Computed values

At the r²SCAN+rVV10 level, HfO2:Ca (Pca2₁, 3.12% cation-site substitution, 1.56% of O sites vacant for charge balance) (ε = -1% (biaxial), (111) film, Hf31CaO63 SQS supercell, uniform P reversal, oxygen moving across the cation planes via a Pbcm structure) (remark: not checked against measurements) shows an energy barrier to polarisation reversal, ΔEb of 160.3 meV per formula unit, an E_reversed − E_initial (dopants fixed in place) of 0.2 meV per formula unit, a spontaneous polarization Ps (half the switched charge along c) of 65.5 μC cm⁻² and an OOP spontaneous polarization of 38.6 μC cm⁻². At the r²SCAN level, wurtzite AlN with Mg on 4.17% of the cation sites and O on 4.17% of the anion sites (stress-free, one quasi-random Al46Mg2N46O2 cell, uniform polarization reversal through the layered hexagonal structure) (remark: not checked against measurements) shows an energy barrier to polarisation reversal, ΔEb of 209.4 meV per formula unit and an E_reversed − E_initial (dopants fixed in place) of -0.1 meV per formula unit. At the HSE06 on r²SCAN+rVV10 geometries level, wurtzite GaN with In on 4.17% of the cation sites (stress-free, one quasi-random Ga46In2N48 cell, uniform polarization reversal through the layered hexagonal structure) (remark: not checked against measurements) shows an energy barrier to polarisation reversal, ΔEb of 483.7 meV per formula unit. At the r²SCAN+rVV10 level, ZrO2:Y (Pca2₁, 6.25% cation-site substitution, 1.56% of O sites vacant for charge balance) ((111) film, +1% biaxial strain, Zr30Y2O63 SQS cell, homogeneous polarization switching with polar and spacer layers interchanged) (remark: not checked against measurements) shows an energy barrier to polarisation reversal, ΔEb of 26.9 meV per formula unit, an E_reversed − E_initial (dopants fixed in place) of 13.6 meV per formula unit, a spontaneous polarization Ps (half the switched charge along c) of 44.8 μC cm⁻² and an OOP spontaneous polarization of 25.7 μC cm⁻².